Simulation summary

Crystal & Space group & Case & Method & Remark & Total spin magnetic moment of the cell [μB] & Maximum site-projected spin moment [μB] \\
\hline
Mg$_2$O$_8$Zr$_3$ & #12 & Sb$_{Zr}$ defect (site 2 of 2), sublattice concentration 1/6 & rev-vdW-DF2 & doubtful & 0.495 & 0.123 \\